Computed values

| Formula | Functional | Remark | Result |
|---|---|---|---|
| a-Si$_{0.71}$Ca$_{0.29}$O$_{0.437}$N$_{0.849}$ | r2SCAN+rVV10 | a learned potential made the glass; this method failed its lab check; its conductivities tend to be low | Allen-Feldman thermal conductivity (600 K) 1.21 W/(m K) |
| amorphous 81In$_{2}$O$_{3}$-19Ga$_{2}$O$_{3}$ (mol%) | r2SCAN+rVV10 | a learned potential made the glass; this method failed its lab check; its conductivities tend to be low | Allen-Feldman thermal conductivity (100 K) 0.454 W/(m K); Allen-Feldman thermal conductivity (150 K) 0.596 W/(m K); Allen-Feldman thermal conductivity (200 K) 0.694 W/(m K); Allen-Feldman thermal conductivity (250 K) 0.760 W/(m K); Allen-Feldman thermal conductivity (400 K) 0.860 W/(m K); Allen-Feldman thermal conductivity (500 K) 0.889 W/(m K) |
| amorphous 22.2Ga$_{2}$O$_{3}$–16.7In$_{2}$O$_{3}$–33.3SnO$_{2}$–27.8ZnO (mol%) | r2SCAN+rVV10 | a learned potential made the glass; this method failed its lab check; its conductivities tend to be low | Allen-Feldman thermal conductivity (600 K) 0.901 W/(m K) |
| a-C$_{76}$Si$_{13}$H$_{11}$ (mass density 2.265 g cm⁻³) | r2SCAN+rVV10 | a learned potential made the glass; this method failed its lab check; its conductivities tend to be low | Allen-Feldman thermal conductivity (600 K) 1.55 W/(m K) |
| amorphous Si67P20Zr13 oxide | r2SCAN+rVV10 | a learned potential made the glass; this method failed its lab check; its conductivities tend to be low | Allen-Feldman thermal conductivity (100 K) 0.417 W/(m K); Allen-Feldman thermal conductivity (150 K) 0.561 W/(m K); Allen-Feldman thermal conductivity (200 K) 0.659 W/(m K); Allen-Feldman thermal conductivity (250 K) 0.729 W/(m K); Allen-Feldman thermal conductivity (400 K) 0.856 W/(m K); Allen-Feldman thermal conductivity (500 K) 0.904 W/(m K) |
| a-As$_{42}$Ge$_{23}$Te$_{35}$ | r2SCAN+rVV10 | a learned potential made the glass; this method failed its lab check; its conductivities tend to be low | Allen-Feldman thermal conductivity (600 K) 0.147 W/(m K) |
| a-Ge$_{37}$Te$_{56}$Se$_{7}$ | r2SCAN+rVV10 | a learned potential made the glass; this method failed its lab check; its conductivities tend to be low | Allen-Feldman thermal conductivity (600 K) 0.139 W/(m K) |
| amorphous 71HfO$_{2}$–29Sc$_{2}$O$_{3}$ (mol%) | r2SCAN+rVV10 | a learned potential made the glass; this method failed its lab check; its conductivities tend to be low | Allen-Feldman thermal conductivity (100 K) 0.428 W/(m K); Allen-Feldman thermal conductivity (150 K) 0.616 W/(m K); Allen-Feldman thermal conductivity (200 K) 0.757 W/(m K); Allen-Feldman thermal conductivity (250 K) 0.856 W/(m K); Allen-Feldman thermal conductivity (400 K) 1.01 W/(m K); Allen-Feldman thermal conductivity (500 K) 1.06 W/(m K) |
| amorphous Ti43Nb29Si28 oxide | r2SCAN+rVV10 | a learned potential made the glass; this method failed its lab check; its conductivities tend to be low | Allen-Feldman thermal conductivity (600 K) 1.06 W/(m K) |
| a-Hf$_{0.57}$Si$_{0.43}$O$_{1.66}$N$_{0.226}$ | r2SCAN+rVV10 | a learned potential made the glass; this method failed its lab check; its conductivities tend to be low | Allen-Feldman thermal conductivity (100 K) 0.327 W/(m K); Allen-Feldman thermal conductivity (150 K) 0.450 W/(m K); Allen-Feldman thermal conductivity (200 K) 0.544 W/(m K); Allen-Feldman thermal conductivity (250 K) 0.614 W/(m K); Allen-Feldman thermal conductivity (400 K) 0.739 W/(m K); Allen-Feldman thermal conductivity (500 K) 0.782 W/(m K) |
| a-Ga$_{23}$Te$_{77}$ | r2SCAN+rVV10 | a learned potential made the glass; this method failed its lab check; its conductivities tend to be low | Allen-Feldman thermal conductivity (600 K) 0.122 W/(m K) |
| amorphous 40BaO–30HfO$_{2}$–30ZrO$_{2}$ (mol%) | r2SCAN+rVV10 | a learned potential made the glass; this method failed its lab check; its conductivities tend to be low | Allen-Feldman thermal conductivity (100 K) 0.327 W/(m K); Allen-Feldman thermal conductivity (150 K) 0.428 W/(m K); Allen-Feldman thermal conductivity (200 K) 0.501 W/(m K); Allen-Feldman thermal conductivity (250 K) 0.552 W/(m K); Allen-Feldman thermal conductivity (400 K) 0.630 W/(m K); Allen-Feldman thermal conductivity (500 K) 0.653 W/(m K) |
| amorphous 66.7SiO$_{2}$–33.3PbO (mol%) | r2SCAN+rVV10 | a learned potential made the glass; this method failed its lab check; its conductivities tend to be low | Allen-Feldman thermal conductivity (600 K) 0.626 W/(m K) |
| amorphous Hf37La31Al25Si7 oxide | r2SCAN+rVV10 | a learned potential made the glass; this method failed its lab check; its conductivities tend to be low | Allen-Feldman thermal conductivity (100 K) 0.370 W/(m K); Allen-Feldman thermal conductivity (150 K) 0.509 W/(m K); Allen-Feldman thermal conductivity (200 K) 0.612 W/(m K); Allen-Feldman thermal conductivity (250 K) 0.686 W/(m K); Allen-Feldman thermal conductivity (400 K) 0.805 W/(m K); Allen-Feldman thermal conductivity (500 K) 0.841 W/(m K) |
| a-As$_{29}$Se$_{53}$Te$_{18}$ | r2SCAN+rVV10 | a learned potential made the glass; this method failed its lab check; its conductivities tend to be low | Allen-Feldman thermal conductivity (600 K) 0.145 W/(m K) |
| a-Si$_{74}$C$_{26}$ (mass density 2.414 g cm⁻³) | r2SCAN+rVV10 | a learned potential made the glass; this method failed its lab check; its conductivities tend to be low | Allen-Feldman thermal conductivity (100 K) 0.419 W/(m K); Allen-Feldman thermal conductivity (150 K) 0.592 W/(m K); Allen-Feldman thermal conductivity (200 K) 0.698 W/(m K); Allen-Feldman thermal conductivity (250 K) 0.763 W/(m K); Allen-Feldman thermal conductivity (400 K) 0.853 W/(m K); Allen-Feldman thermal conductivity (500 K) 0.878 W/(m K) |
| amorphous 81.7TiO$_{2}$–11.2Nb$_{2}$O$_{5}$–7.1Bi$_{2}$O$_{3}$ (mol%) | r2SCAN+rVV10 | a learned potential made the glass; this method failed its lab check; its conductivities tend to be low | Allen-Feldman thermal conductivity (600 K) 1.19 W/(m K) |
| amorphous Ta39Nb31Hf18Ge12 oxide | r2SCAN+rVV10 | a learned potential made the glass; this method failed its lab check; its conductivities tend to be low | Allen-Feldman thermal conductivity (100 K) 0.341 W/(m K); Allen-Feldman thermal conductivity (150 K) 0.457 W/(m K); Allen-Feldman thermal conductivity (200 K) 0.541 W/(m K); Allen-Feldman thermal conductivity (250 K) 0.603 W/(m K); Allen-Feldman thermal conductivity (400 K) 0.711 W/(m K); Allen-Feldman thermal conductivity (500 K) 0.747 W/(m K) |
| a-Ge$_{13}$Sb$_{5}$Se$_{82}$ | r2SCAN+rVV10 | a learned potential made the glass; this method failed its lab check; its conductivities tend to be low | Allen-Feldman thermal conductivity (100 K) 0.121 W/(m K); Allen-Feldman thermal conductivity (150 K) 0.127 W/(m K); Allen-Feldman thermal conductivity (200 K) 0.129 W/(m K); Allen-Feldman thermal conductivity (250 K) 0.131 W/(m K); Allen-Feldman thermal conductivity (400 K) 0.132 W/(m K); Allen-Feldman thermal conductivity (500 K) 0.132 W/(m K) |
| amorphous 58SnO$_{2}$–27ZnO–15WO$_{3}$ (mol%) | r2SCAN+rVV10 | a learned potential made the glass; this method failed its lab check; its conductivities tend to be low | Allen-Feldman thermal conductivity (600 K) 0.813 W/(m K) |
| amorphous Ge33Si8S30Se29 | r2SCAN+rVV10 | a learned potential made the glass; this method failed its lab check; its conductivities tend to be low | Allen-Feldman thermal conductivity (600 K) 0.197 W/(m K) |
| amorphous 59HfO$_{2}$–30SiO$_{2}$–11ZrO$_{2}$ (mol%) | r2SCAN+rVV10 | a learned potential made the glass; this method failed its lab check; its conductivities tend to be low | Allen-Feldman thermal conductivity (100 K) 0.351 W/(m K); Allen-Feldman thermal conductivity (150 K) 0.481 W/(m K); Allen-Feldman thermal conductivity (200 K) 0.579 W/(m K); Allen-Feldman thermal conductivity (250 K) 0.651 W/(m K); Allen-Feldman thermal conductivity (400 K) 0.773 W/(m K); Allen-Feldman thermal conductivity (500 K) 0.813 W/(m K) |
| a-Si$_{0.94}$Ca$_{0.06}$O$_{1.248}$N$_{0.461}$ | r2SCAN+rVV10 | a learned potential made the glass; the cells have voids; this method failed its lab check; its conductivities tend to be low | Allen-Feldman thermal conductivity (600 K) 1.11 W/(m K) |
| a-Al$_{0.76}$Hf$_{0.17}$Si$_{0.07}$O$_{1.433}$N$_{0.125}$ | r2SCAN+rVV10 | a learned potential made the glass; this method failed its lab check; its conductivities tend to be low | Allen-Feldman thermal conductivity (600 K) 1.39 W/(m K) |